DFT results

crystal & symmetry & system & functional & result \\
\hline
Cu4AgAl5 & P4/mmm & - & GGA-PBEsol & enthalpy of formation -0.14 eV/atom \\
triclinic C2H8ClNOGe & P-1 & external pressure of 4.5 GPa & rVV10 & calculated minimum direct energy gap 3.889 eV \\